Crystal; Case; Functional; Remark; Lowest-energy charge state with the Fermi level at the Al0.25Ga0.75N valence band edge [e]; q (EF at Al0.25Ga0.75N CBM) [e]
near-interface Ga dangling bond (3 × N back bonds) with SH added, SiO2 on polar Al0.25Ga0.75N faces; 0.6 Å deep in Al0.25Ga0.75N, measured from interface 1, its cation face (0001) adjoining SiO2; HSE06; "one site in one model; shallow levels aren't counted; a lower structure may be missing; the passivant also bonds to other atoms; the passivant doesn't stay bonded at the defect; the defect moves or rebonds away from this site; a nearby site is lower; a lower state of another sort isn't counted; its depth differs with its charge"; 2; 0.00
•N≡Si2Al dangling bond with an added F, near the interface of Si3N4 on polar-face Al0.25Ga0.75N; 1.1 Å into amorphous Si3N4 from interface 1 (metal-polar Al0.25Ga0.75N(0001)/Si3N4); r2SCAN; "one site in one model; shallow levels aren't counted; a lower structure may be missing; the passivant doesn't stay bonded at the defect; the defect moves or rebonds away from this site; a nearby site is lower; a lower state of another sort isn't counted"; 0.00; -2